Simulation summary

2H-AlCuO2, O 1s XPS peak, reference: IrO2, in space group 136 by r²SCAN -> binding energy relative to the valence band maximum 530.63 eV, core-level shift 0.63 eV, ΔBE (initial-state contribution) -1.40 eV, screening contribution to the core-level shift 2.02 eV
SrNb2O6 (space group C2/m), Sr 3d5/2 core level by HSE -> binding energy relative to the valence band maximum 128.73 eV